Computed values

Formula, Method, r(Zn–F) for the bond formed in the second product [angstrom], Mayer bond order of the new Zn-F bond in the second product, Charge on the zinc centre in the second product by Hirshfeld partitioning [e]
the gas-phase ligand exchange RhF6 + Zn(C2H5)2 → Rh(C2H5)F5 + Zn(C2H5)F, ωB97X-D3(BJ), 1.76, 0.79, 0.56